{"compound": "CuGaCl₂I₂", "space_group": "P1", "method": "GW (G₀W₀@r2SCAN)", "calculated largest Eg near the Fermi energy [eV]": 3.850, "calculated energy gap between occupied and unoccupied states [eV]": 3.850}
{"compound": "magnesium cadmium mercury telluride (Mg₃Cd₂HgTe₆)", "space_group": "Cm", "method": "HSE06", "calculated largest Eg near the Fermi energy [eV]": 1.758, "calculated energy gap between occupied and unoccupied states [eV]": 1.758}
{"compound": "magnesium selenide (MgSe)", "space_group": "Pmmn", "system": "S(Se) (site 2 of 2), 4.17% S", "method": "HSE06", "calculated largest Eg near the Fermi energy [eV]": 3.563, "calculated energy gap between occupied and unoccupied states [eV]": 3.563, "measured": "undoped MgSe (zincblende, F-43m): band gap = 4.0 eV"}
{"compound": "Sb₆S₄Te₅", "system": "neutral V(Sb) (site 5 of 6) in a sheet, 30-atom cell", "method": "HSE06", "calculated largest Eg near the Fermi energy [eV]": 0.735, "calculated energy gap between occupied and unoccupied states [eV]": 0.000}
{"compound": "CdSiP2", "space_group": "I-42d", "system": "Au substituting for Cd, 1 in 10", "method": "HSE06", "calculated largest Eg near the Fermi energy [eV]": 1.344, "calculated energy gap between occupied and unoccupied states [eV]": 0.000, "measured": "undoped CdSiP2 (chalcopyrite, I-42d): band gap = 2.2 eV (298 K)"}
{"compound": "cadmium zinc sulfide (CdZn₂S₃)", "space_group": "Imm2", "method": "r2SCAN", "calculated largest Eg near the Fermi energy [eV]": 2.136, "calculated energy gap between occupied and unoccupied states [eV]": 2.136}
{"compound": "tin sulfide (SnS)", "space_group": "P2₁/m", "system": "Te(S), 1 in 16", "method": "HSE06", "calculated largest Eg near the Fermi energy [eV]": 0.688, "calculated energy gap between occupied and unoccupied states [eV]": 0.688, "measured": "undoped SnS (orthorhombic distorted rocksalt): band gap = 1.1 eV"}
{"compound": "scandium copper sulfide (Sc₅CuS₈)", "space_group": "F-43m", "system": "neutral V(Sc) (6-fold site), 28-atom cell", "method": "r2SCAN+D3(BJ)", "remark": "doubtful: the moment doesn't fit the electron count, so bands are partly filled on this k-mesh", "calculated largest Eg near the Fermi energy [eV]": 1.105, "calculated energy gap between occupied and unoccupied states [eV]": 0.000}
{"compound": "CdGeO3 perovskite", "space_group": "Pnma", "system": "Ga substituting for Ge, 1 in 8", "method": "HSE06", "remark": "doubtful: the moment doesn't fit the electron count, so bands are partly filled on this k-mesh", "calculated largest Eg near the Fermi energy [eV]": 2.935, "calculated energy gap between occupied and unoccupied states [eV]": 0.000, "total spin moment ms of the cell [Bohr magnetons]": 0.500, "largest atomic spin magnetic moment [Bohr magnetons]": 0.048}
{"compound": "Ga4SeS3", "space_group": "C2/m", "method": "LDA", "calculated largest Eg near the Fermi energy [eV]": 1.189, "calculated energy gap between occupied and unoccupied states [eV]": 1.189}
{"compound": "scheelite-type BaMoO4", "space_group": "I41/a", "system": "Sn substituting for Mo, 1 in 8", "method": "HSE06", "calculated largest Eg near the Fermi energy [eV]": 3.882, "calculated energy gap between occupied and unoccupied states [eV]": 0.579, "total spin moment ms of the cell [Bohr magnetons]": 2, "largest atomic spin magnetic moment [Bohr magnetons]": 0.406, "measured": "undoped BaMoO4 (scheelite, I41/a): optical gap = 4.47 eV (powder, ball-milled 30 min at 850 rpm, crystallite size 27 nm, UV-Vis absorption)"}
{"compound": "SrHgAs₂O₇", "space_group": "P-1", "system": "Ga(Hg), 1 in 4", "method": "HSE06", "calculated largest Eg near the Fermi energy [eV]": 3.045, "calculated energy gap between occupied and unoccupied states [eV]": 0.000}